Br$_6$NiPt (R$\bar{3}$) by TASK (remark: not the ground state) -> net spin moment 0.25 μB/atom
Co$_4$Si$_4$TaZr (Cmmm), biaxially strained by -1.6% in the (001) plane by DFT-HSE06 -> calculated E$_g$ 0.00 eV
Cd2AlBiO6 (R3), on the lattice of Mg2AlBiO6 by DFT-r2SCAN -> average nearest-neighbour interatomic distance 1.921 angstrom, average distance from the Cd site to its 6 nearest neighbors 2.311 angstrom
S$_3$Sn$_2$Te (Pm) by rVV10 (remark: without LO-TO splitting) -> highest-frequency Γ mode without LO–TO splitting 279 cm-1
NaHf2N3 (P-3m1), +1% biaxial strain in the (0001) plane by DFT-HSE06 -> calculated E$_g$ 3.02 eV
AlGeN$_2$Ti$_4$ (P$\bar{6}$m2) by AM05 -> N(E) within ~0.2 eV of E$_F$ 0.444 states/eV per atom
CdMgTe$_3$Zn (P1) by DFT-PBEsol -> static dielectric constant ε$_0$ 10.2
AgCu (Pm$\bar{3}$m) by rSCAN -> average volume per atom 14.4 Å^3/atom
Al$_5$Cu$_4$Ru (P4/m) by DFT-PBEsol -> ρ(300 K) 12.8 micro-ohm cm
1T-NbTe$_2$ (P$\bar{3}$m1) by rVV10 -> N(E) within ~0.2 eV of E$_F$ 0.729 states/eV per atom, Fermi-surface average of v$_F$ 4.034 10⁵ m/s
BaK$_2$O$_2$ (P$\bar{3}$m1) by BEEF-vdW -> average electron effective mass 0.43 m_0
Sb$_2$Te$_5$ (Fdd2) by rev-vdW-DF2 (remark: doubtful: it includes the strain energy of another functional's geometry) -> formation energy from the elements 0.08 eV per atom
AgLiNb$_2$Pd$_2$ (Amm2) by WC -> N(E) within ~0.2 eV of E$_F$ 0.777 states/eV per atom
GaInN$_2$ (Cm) by DFT-r2SCAN (remark: without LO-TO splitting) -> highest-frequency Γ mode without LO–TO splitting 653 cm-1
MgPd2Sb (Fm-3m) by DFT-r2SCAN -> average volume per atom 17.1 Å^3/atom
GePt$_2$ (I4/mmm), same cell size and shape as Pt$_2$Si by DFT-PBEsol -> N(E) within ~0.2 eV of E$_F$ 0.251 states/eV per atom, Fermi-surface average of v$_F$ 10.35 10⁵ m/s, ħω_p (directional average) 7.085 eV, intraband plasma energy for polarisation parallel to the basal plane 5.871 eV, c-axis Drude plasma frequency 9.036 eV, (ρλ)_avg over directions 11.09 10⁻¹⁶ Ω m²